First-principles data

## CaTa₂O₆ in P4/mmm
SevenNet-l3i5 (machine-learned potential) results
second-order elastic constant C44: 50.30 GPa
Poisson's ratio from the Hill-averaged bulk and shear moduli: 0.306
isotropic aggregate V_P: 6.843 km s⁻¹
v_t (polycrystal): 3.616 km s⁻¹
elastic-constant Debye temperature T_D: 502.0 K

## Y₅LiS₈ in I4̄
r²SCAN results
average electronic part of the relative permittivity: 7.054
static refractive index n(0) averaged over directions: 2.656
Δn (n_e − n_o): 0.030

## B2Ga2Al3As7 in R3m
optB88-vdW results
remark: doubtful: it includes the strain energy of another functional's geometry
E_form: -0.18 eV per atom

## CdHg₃STe₃ in Amm2, -0.8% biaxial strain in the (001) plane
GAM results
V/N: 36.0 Å^3/atom